{"formula": "amorphous InGaZnO4", "case": "In atom (bonded to 5 O; to 6 O without the defect; 2.73 Å from the defect) at an O vacancy holding two H (charge +2; as one H on metal and a hydroxyl; the missing O was bonded to 2 In and 1 Zn; nearest metals In at 2.0 Å, In at 2.3 Å, Zn at 2.7 Å, Ga at 3.4 Å and Ga at 3.6 Å)", "xc": "DFT-r2SCAN", "remark": "not checked against measurements; a learned potential made the glass; the structure isn't a minimum in HSE06; without the cell's charged background, about 0.2 eV higher per unit of positive charge; with the core hole its sign may differ", "initial-state In 1s core-level binding energy shift relative to the In average in the defect-free film [eV]": -0.21, "defect-induced initial-state shift in the In 1s binding energy of the same atom [eV]": -0.14}